| compound | symmetry | system | theory | remark | result |
|---|---|---|---|---|---|
| cubic AlAs | - | Pd_Al | HSE06 hybrid DFT | - | distance from the Pd atom to its nearest neighbour, As (charge +1) 2.42 Å; displacement of the Pd atom from the lattice site (charge +1) 0.23 Å; distance from the Pd atom to its nearest neighbour, As (charge 0) 2.45 Å; displacement of the Pd atom from the lattice site (charge 0) 0.12 Å; distance from the Pd atom to its nearest neighbour, As (charge -1) 2.44 Å; displacement of the Pd atom from the lattice site (charge -1) 0.18 Å |
| amorphous HfO2 surface bearing 6.7 OH groups per nm² | - | reaction O-H* + HfCp(NMe2)3 → O-Hf(C5H5)(NMe2)2* + HNMe2 (HfCp(NMe2)3 = (cyclopentadienyl)tris(dimethylamido)hafnium) at a full inhibitor layer of hexafluoroacetylacetone (enol) (bound by Hhfac + OH* → C5HO2F6* + H2O; 2.5 per nm²), in-plane cell area 1.19 nm², pressure of the gas 10 Pa | transition-state theory on r²SCAN+rVV10 | not checked against measurements; from a constrained structure, not a true saddle; one patch of a glass that a learned potential made; the final products' energy is unknown; with estimated vibrations | log10 of the net rate per site in s⁻¹, ignoring competing reactions (150 °C) -51.6; log10 of the net rate per site in s⁻¹, ignoring competing reactions (250 °C) -43.1; log10 of the net rate per site in s⁻¹, ignoring competing reactions (350 °C) -37.4 |
| gas-phase reaction SiH3(NHEt) → SiH3 + NHEt | - | - | a collision-limit estimate on PBE0-D3(BJ) | not checked against measurements | log10 of an upper bound on the high-pressure rate constant in s⁻¹ (200 °C) -23.6; log10 of an upper bound on the high-pressure rate constant in s⁻¹ (300 °C) -16.2; log10 of an upper bound on the high-pressure rate constant in s⁻¹ (400 °C) -11.1 |
| gas-phase dissociative ionization e⁻ + Ti(iPr)Cl3 → TiCl3⁺ + iPr + 2 e⁻ | - | - | PBE0-D3(BJ)//ωB97X-D3(BJ) | not checked against measurements | thermochemical threshold energy at 0 K 10.90 eV |
| gaseous TiCl4(AsH3)⁺ | - | doublet, cation of: (arsine)tetrachlorotitanium | ωB97X-D3(BJ) | - | zero-point energy 0.835 eV |
| LaHg3 | P63/mmc | r2SCAN structure | r²SCAN with spin–orbit coupling + Boltzmann transport with a constant mean free path | the same calculation in r2SCAN missed its lab check; the mean Hall coefficient's sign depends on the scattering that is assumed | ordinary weak-field Hall coefficient at 295 K (negative if electron-like) (field along a) -1.56 ×10⁻¹⁰ m³/C; ordinary weak-field Hall coefficient at 295 K (negative if electron-like) (field along c) 1.02 ×10⁻¹⁰ m³/C; ordinary weak-field Hall coefficient at 295 K (negative if electron-like) (averaged over directions) -0.700 ×10⁻¹⁰ m³/C |
| Mg and Ta co-doped wurtzite AlN (25% and 12.5% of cation sites, respectively) | - | (0001) epitaxial film, biaxial strain of +1%, alloy modelled by one Al30Mg12Ta6N48 SQS, spatially uniform P reversal passing through hexagonal BN-like layers | DFT-LDA | not checked against measurements | switching barrier 125.8 meV per formula unit; energy of the reversed state relative to the start, with the dopants left in place -0.7 meV per formula unit; spontaneous polarization (half the charge switched along c) 115.5 μC/cm² |
| free-standing (110) film of 10 cation layers cut from zinc blende (F-43m) AlN | - | indexed using lattice parameters 4.4, 4.4 and 4.4 Å, 2×2 simulation cell, 3 H2O per 54 Å² added to each of the two surfaces | r²SCAN+rVV10 | not checked against measurements | change from the bulk in the spacing between cation layers 1 and 2 (counted from the surface, mean of both faces) 2.7 %; change from the bulk in the spacing between cation layers 2 and 3 (counted from the surface, mean of both faces) -1.1 %; change from the bulk in the spacing between cation layers 3 and 4 (counted from the surface, mean of both faces) 0.6 %; change from the bulk in the spacing between cation layers 4 and 5 (counted from the surface, mean of both faces) -0.3 %; change from the bulk in the spacing between cation layers 5 and 6 (counted from the surface, mean of both faces) 0.3 % |
| low-density a-InGaZnO4 model with ρ = 5.53 g·cm⁻³ | - | Ga atom (neighbours O at 1.85, 1.89, 1.91 and 2.03 Å; H at 1.69 Å; nearest metal In at 2.95 Å; 1.69 Å from the defect) at an O vacancy holding one H (charge -1; as H on metal; the missing O was bonded to 3 In and 1 Ga; nearest metals Ga at 2.0 Å, In at 2.2 Å, In at 2.3 Å, In at 2.7 Å and In at 3.0 Å) | r2SCAN meta-GGA | such values missed their lab check; a learned potential made the glass; metals trap two of the electrons, and in HSE06 such forms are almost never as stable as charge +1 | quadrupole coupling C_Q of ⁷¹Ga 13.7 MHz; field-gradient asymmetry η 0.50 |
| NiAl | Pm-3m | vacancy-mediated lithium diffusion, on the Ni sublattice, in a pair with one Ni vacancy | r2SCAN meta-GGA | this method missed its lab check; an upper bound | activation energy of diffusion at a fixed vacancy concentration 2.81 eV |
| gaseous ZrMe4 | - | name: tetramethylzirconium | r²SCAN-D4//ωB97X-D3(BJ) | not checked against measurements | vertical ionization energy 8.83 eV; adiabatic ionization energy 8.34 eV; adiabatic electron affinity 0.03 eV; anion vertical detachment energy 0.61 eV |
| *CH3C(CH2)O → *CH2C(CH2)O + *H over Ru(10-15) | - | - | rev-vdW-DF2 | - | C-H distance in the transition state (breaking bond) 1.48 Å; magnitude of the transition state's imaginary frequency (rigid slab) 711 cm-1; net Bader charge on the adsorbate in the transition state -0.54 e; zero-point correction to the forward barrier -0.14 eV |
| 4H-polytype SiC(0001) otherwise covered by H | - | reaction H2(g) + Cl* → H* + HCl(g) (exchange with a surface group; the two bonds swap partners) at a surface Si atom, co-adsorbed H on an adjacent Si, slab supercell with 0.98 nm² surface area per side | r²SCAN+rVV10 | not checked against measurements | activation barrier (from the adsorbed state) 2.59 eV; transition-state energy (relative to the separated reactants) 2.56 eV; reverse barrier (from the adsorbed products) 1.67 eV |
| the aqueous cleavage of the Si-N bond of SiF3-NHSiH3 (a cluster model of silicon nitride) by water (helped by F⁻) | - | 3 further explicit waters, etchant at 1 mol/L, an alternative to the lowest path found, associative path | PBE0-D3(BJ)/SMD//B3LYP-D4 | this method missed its lab check; ωB97M-V's Si-N barriers are far below those from measured etch rates | Gibbs energy barrier at 25 °C (largest rise from the reactants or any minimum reached first) 27.0 kJ/mol |
| clean NiSi(010) (Pnma setting, b the shortest axis) | - | surface Ni atom (bonded to 4 Si, and to 2 C of the adsorbate; 0.2 Å above the adsorbate-free surface's top heavy atom) beside intact adsorbed acetylacetone (enol), surface coverage 0.89 nm⁻² | r²SCAN+rVV10 | the thin slab distorts; the surface is metastable, as it has a lower form | shortest bond length Ni-Si 2.27 Å; longest bond length Ni-Si 2.34 Å; shortest bond length Ni-C (to the adsorbate) 2.16 Å; longest bond length Ni-C (to the adsorbate) 2.38 Å |
| polar orthorhombic (Pca21) Hf0.5Zr0.5O2 with Te on 3.12% of the cation sites | - | stress-free, one quasi-random Zr16Hf15TeO64 cell | DFT (PBEsol) | not checked against measurements | calculated band gap (counting any defect levels) 3.27 eV |